Simulation summary

Compound  System  Theory  Remark  O K-edge onset energy relative to that of the same atom in the defect-free cell [eV]  Defect-induced shift of the same atom's O K-edge absorption centroid [eV]
amorphous form of In<sub>2</sub>O<sub>3</sub>  O atom (of a hydroxyl; neighbours In at 2.16 Å (which has 5 O), In at 2.33 Å (5 O), In at 2.34 Å (6 O); H at 0.967 Å; 0.97 Å from the defect) at interstitial H (charge +1; as a hydroxyl; nearest metals In at 2.7 Å, In at 2.7 Å, In at 2.7 Å, In at 2.8 Å and In at 2.9 Å)  LAK with a full core hole on r²SCAN geometries  such values missed their lab check; a learned potential made the glass  2.61  0.89
In-Ga-Zn oxide (amorphous, 3:1:2 metal atomic ratio)  O atom (neighbours In at 2.08 Å (which has 6 O), In at 2.14 Å (5 O), In at 2.15 Å (5 O), In at 2.63 Å (5 O); 2.65 Å from the defect) at an O vacancy (charge 0; the missing O was bonded to 3 In; nearest metals In at 1.8 Å, In at 1.8 Å, In at 2.1 Å, Ga at 3.6 Å and Zn at 3.7 Å)  r²SCAN with a full core hole  such values missed their lab check; a learned potential made the glass  -0.35  -0.08